Computed values

amorphous SiO2 film surface with an areal OH density of 4.1/nm², reaction O-H* + HfCl4 → O-HfCl3* + HCl at a full inhibitor layer of benzotriazole (bound by benzotriazole + OH* → C6H4N3* + H2O; 2.1 per nm²), less one molecule per cell,, A = 1.45 nm² per cell / rev-vdW-DF2//r²SCAN+rVV10 (remark: not checked against measurements; one patch of a glass that a learned potential made; the reference layer relaxed to a lower form; the slab has a lower form) / ETS relative to the separated reactants: -0.02 eV / energy barrier with respect to the adsorbed state: 1.13 eV / ETS(inhibited) − ETS(uninhibited), each at its best site: 0.44 eV / E(adsorbed products) − E(separated reactants): -0.26 eV / overall reaction energy, separated reactants to separated products: -0.32 eV
a-Si3N4 with an areal density of 4.3 per nm² for NH2 and 4.3 per nm² for NH, reaction Mo(CO)6 → MoC6O6(NH2)* (in which the surface's Si-N bond parts, with what it took from the surface in brackets) at a full inhibitor layer of benzenethiol (bound by PhSH + NH2* → C6H5S* + NH3; 3.4 per nm²), less one molecule per cell,, A = 1.16 nm² per cell / ωB97M-V//r²SCAN+rVV10 (remark: not checked against measurements; its edge-sharing tetrahedra may be unusually reactive; one patch of a glass that a learned potential made; the slab has a lower form) / ETS relative to the separated reactants: 1.29 eV / energy barrier with respect to the adsorbed state: 1.81 eV / ETS(inhibited) − ETS(uninhibited), each at its best site: 0.12 eV / E(adsorbed products) − E(separated reactants): -0.16 eV
amorphous Al2O3 film surface with an areal OH density of 7.2/nm², reaction [C2H5S]* + Mo(CO)6 → [C2H5S]Mo(CO)5* + CO at a full inhibitor layer of ethanethiol (bound by EtSH + OH* → C2H5S* + H2O; 4.5 per nm²), less one molecule per cell,, A = 1.11 nm² per cell / optB88-vdW//r²SCAN+rVV10 (remark: not checked against measurements; one patch of a glass that a learned potential made; the slab has a lower form) / ETS relative to the separated reactants: 0.47 eV / energy barrier with respect to the adsorbed state: 1.30 eV / E(adsorbed products) − E(separated reactants): -0.19 eV / overall reaction energy, separated reactants to separated products: 0.08 eV
bare W(110), reaction MoCl5 → MoCl4* + Cl* at a full inhibitor layer of pentanenitrile (bound by BuCN → C5H8N* + ½ H2; 2.7 per nm²), less one molecule per cell,, 1.48 nm² cell / r²SCAN+rVV10 (remark: not checked against measurements; from a constrained structure, not a true saddle) / ETS relative to the separated reactants: -4.99 eV / ETS(inhibited) − ETS(uninhibited), each at its best site: 1.77 eV